Simulation summary

According to LDA, a neutral Ni vacancy (V_Ni) (site 2 of 3) in Ni6Sb (P4/mmm) (28-atom cell, Sb-rich) (remark: doubtful: it includes the strain energy of another functional's geometry) has a formation energy of 1.87 eV.

According to PBEsol, a neutral Ag vacancy (V_Ag) (site 4 of 5) in Ag12Zn3Ga (P4/mmm) (32-atom cell, from the pure elements) has a formation energy of 0.79 eV.